Task: estimate the r2SCAN + one-dimensional multiphonon theory with HSE06 coupling result for the (V_O–Y_Hf) defect complex in baddeleyite-type HfO2 (at the O site with 3 Hf neighbors (average distance 2.08 Å), spin moment 1 μB in the 0 charge state and 0 μB in the -1 charge state) (remark: other routes probably dominate; depends on where the coupling is taken; such values missed their lab check badly, and real capture can be far faster).
Answer: direct MPE electron capture cross section at 300 K (initial charge 0) 2.9e-16 cm²

Q: What does PBEsol on r2SCAN geometries give for one impact of a neutral 15 eV Ar atom on a-SiO2 with an areal Si-CH3 density of 4.1 per nm² (incident along the normal, aimed at a point 0.1 Å from the highest Si atom, on a line that passes 1.28 Å from H 1.7 Å above the top and 1.40 Å from C 0.8 Å above the top, slab at 0 K, at the moment of the greatest force on the projectile) (remark: not checked against measurements; one trajectory, not a mean; a learned potential made the glass)?
A: The relative potential energy (reference: substrate at rest, projectile far from the surface) is 7.85 eV.